Computed values

Within r2SCAN+SOC, Hg$_\text{Al}$ in L12 titanium trialuminide (Pm$\bar{3}$m) (1/24 substitution) is found to have an average DOS within approximately ±0.4 eV of the Fermi level of 0.503 states/eV per atom.
Within DFT-PBEsol, a neutral Ir vacancy (5-fold site) in La2Ir3NiP4 (P-4m2) (40-atom cell) is found to have an average DOS within approximately ±0.4 eV of the Fermi level of 0.524 states/eV per atom.
Within DFT-r2SCAN, a neutral Ba vacancy in LiBa2PtO6 (Fm-3m) (40-atom cell) is found to have an average DOS within approximately ±0.4 eV of the Fermi level of 0.758 states/eV per atom.
ZnIr$_{2}$Sn$_{2}$ (P$\bar{3}$m1) was studied in r2SCAN+SOC, where its average DOS within approximately ±0.4 eV of the Fermi level equals 0.392 states/eV per atom.
V$_\text{Te}^{0}$ (site 2 of 2) in NbW$_{2}$S$_{4}$Te$_{2}$ (P1) (36-atom simulation cell) was studied in DFT-r2SCAN, where its average DOS within approximately ±0.4 eV of the Fermi level equals 0.361 states/eV per atom.
Within HISS, a neutral La vacancy in La2Cu2Ga (C2/m) (35-atom cell) is found to have an average DOS within approximately ±0.4 eV of the Fermi level of 0.553 states/eV per atom.
TiNbWN3 (P3m1) was studied in WC, where its average DOS within approximately ±0.4 eV of the Fermi level equals 0.300 states/eV per atom.
Within DFT-PBEsol, N substituting for C (site 6 of 7) in Hf2Ta3Nb2C7 (I4mm) (14.3% N) is found to have an average DOS within approximately ±0.4 eV of the Fermi level of 0.304 states/eV per atom.
Within DFT-PBEsol, v$_\text{Ta}^{0}$ in TaWCr$_{4}$ (F$\bar{4}$3m) (24-atom simulation cell) is found to have an average DOS within approximately ±0.4 eV of the Fermi level of 0.956 states/eV per atom.
A neutral Ag vacancy (next to 9 Ag and 3 Cu) in Ag2Cu2Al3 (R3m) (28-atom cell) was studied in DFT (LDA), where its average DOS within approximately ±0.4 eV of the Fermi level equals 0.294 states/eV per atom.
Within HSE06+D3(BJ), S substituting for Se (next to 2 Mo and 1 Ta) in TaMoSe4 (Pmma) (1 in 16) (remark: doubtful: the cells may differ in a second way, such as a distortion that only some of them made, so their differences needn't come from the stated change) is found to have an average DOS within approximately ±0.4 eV of the Fermi level of 0.294 states/eV per atom.
Bi$_\text{Te}$ (site 5 of 10) in Ta$_{4}$WTe$_{10}$ (Cm) (1/30 substitution) was studied in rVV10, where its average DOS within approximately ±0.4 eV of the Fermi level equals 0.641 states/eV per atom.
As$_\text{Ge}$ (site 1 of 13) in ordered Sn$_{0.5}$Ge$_{6.5}$C (Cm) (1/39 substitution) was studied in DFT-HSE06, where its average DOS within approximately ±0.4 eV of the Fermi level equals 0.145 states/eV per atom.
Within DFT (LDA), YZrHCl (R3m) is found to have an average DOS within approximately ±0.4 eV of the Fermi level of 0.905 states/eV per atom.
Ru$_\text{Hf}$ (8-fold site) in Hf$_{5}$Si$_{3}$ (P6$_{3}$/mcm) (1/20 substitution) was studied in DFT-PBEsol, where its average DOS within approximately ±0.4 eV of the Fermi level equals 0.546 states/eV per atom.
Within r2SCAN+rVV10, Ti$_\text{Sc}^{0}$ in Sc$_{3}$Ti$_{5}$N$_{8}$ (R$\bar{3}$m) (32-atom simulation cell) is found to have an average DOS within approximately ±0.4 eV of the Fermi level of 0.367 states/eV per atom.
Within DFT-r2SCAN, Sc4Ge3 (I-43d) (remark: doubtful: the average over energy may be far from the value at the Fermi level itself, and can even change the other way) is found to have an average DOS within approximately ±0.4 eV of the Fermi level of 0.482 states/eV per atom.
Within vdW-DF3-opt2, NbNi2Cu (Pmmn) is found to have an average DOS within approximately ±0.4 eV of the Fermi level of 0.649 states/eV per atom.
Lu substituting for Ti in C54 TiSi2 (Fddd) (1 in 12) was studied in DFT-PBEsol, where its average DOS within approximately ±0.4 eV of the Fermi level equals 0.390 states/eV per atom.
V$_\text{Al}^{0}$ (14-fold site) in LuFe$_{4}$Al$_{8}$ (I4/mmm) (26-atom simulation cell) was studied in DFT-r2SCAN, where its average DOS within approximately ±0.4 eV of the Fermi level equals 0.507 states/eV per atom, its spin polarisation near the Fermi level equals -39.62 % and its largest atomic spin magnetic moment equals 2.135 μB.
In substituting for Ge (next to 1 C) in SnGe4C (Cm) (6.25% In) was studied in rev-vdW-DF2, where its average DOS within approximately ±0.4 eV of the Fermi level equals 0.159 states/eV per atom.
Br substituting for As (6-fold site) in WAs2 (C2/m) (4.17% Br) was studied in r2SCAN+SOC, where its average DOS within approximately ±0.4 eV of the Fermi level equals 0.424 states/eV per atom.
Within HSEsol, a neutral Ti vacancy in Ti2V11 (R-3m) (52-atom cell) is found to have an average DOS within approximately ±0.4 eV of the Fermi level of 0.854 states/eV per atom.
Within DFT-HSE06, Fe$_\text{Co}^{0}$ (next to 4 Fe, 5 Ni and 3 Pt) in Fe$_{3}$Co$_{2}$Pt$_{3}$Ni$_{4}$ (Pm) (24-atom simulation cell) is found to have an average DOS within approximately ±0.4 eV of the Fermi level of 0.240 states/eV per atom, a spin polarisation near the Fermi level of -21.67 %, a total spin moment per cell of 37.62 μB and a largest atomic spin magnetic moment of 3.525 μB.